crystal & space group & method & energy of mixing from Cr2Fe5 and V2Fe5 in the I4/mmm structure [meV/atom] \\
\hline
VCrFe5 & I4mm & MACE-MPA-0 (machine-learned potential) & 0.137 \\